Formula	Symmetry	Theory	Remark	Magnetic moment per atom [Bohr magnetons per atom]
orthorhombic CaLaCu3Si	Cmmm	r2SCAN meta-GGA	-	0.00
monoclinic Gd2MgGeO6	P2_1/c	r2SCAN meta-GGA	-	0.00
tetragonal NbMo2O6	P4_2/mnm	r2SCAN meta-GGA	-	0.00
cubic NaBa12Ag6	Im-3	r2SCAN meta-GGA	the magnetic order is undecided	0.04